DFT results

compound; symmetry; theory; remark; net spin moment [μ_B/atom]
Bi2Sc3Te; No. 194; r²SCAN; -; 0.00
Nd2Ru3Pd; R-3m; r²SCAN; 4f moments left out; 0.00
CaMg4Fe3P16O48; P-1; r2SCAN+U; the magnetic order is undecided; 0.06
Ag2Ba2Se3; No. 166; r2SCAN+rVV10; -; 0.00